Simulation summary

We ran rev-vdW-DF2 on the band of the Si-H stretch of SiH bonded to three Si (one mode per cell) at the reacting site after the step GeH4(g) → GeH3* + H* (at two neighbouring top atoms (bare Si and bare Si)) on H-terminated Si(111) (apart from the reaction site) (A_cell = 1.2 nm²) (remark: not checked against measurements; the product may have lower forms) and found that its infrared intensity per cell for polarization perpendicular to the surface is 11 km/mol.
We ran rev-vdW-DF2 on the band of the bend of CH bonded to two C and Ru (mixed with the C-C stretch of CH bonded to two C and Ru; umbrella of CH3 bonded to C; the highest in wavenumber of 5 such; 2 modes per cell) at the reacting site after the step O-H* + Ru(EtCp)(dmpd) → O-Ru(EtCp)* + Hdmpd (dmpd = 2,4-dimethylpentadienyl) on (101)-oriented alpha-cristobalite SiO2 with 4.9 Q3 Si-OH surface sites per nm² (A_cell = 1.6 nm²) (remark: not checked against measurements; the product may have lower forms) and found that its infrared intensity per cell for polarization perpendicular to the surface is 1.4 km/mol.